First-principles data

Q: What does optB88-vdW//rev-vdW-DF2 give for the breakup of surface-bound HCOOH into adsorbed HCO and OH fragments on the (111) face of iridium already carrying 2.9 CH2CHCH2 per square nanometer (surface cell area 1.03 nm²) (remark: not checked against measurements)?
A: The reaction energy with each species adsorbed separately is 0.01 eV.